Computed values

1. CuCdSi3As5 in No. 29: r²SCAN+rVV10 volume 21.6 Å³ per atom
2. Ag2ScSbO5 in No. 143: r²SCAN+rVV10 magnetic moment per atom 0.00 Bohr magnetons per atom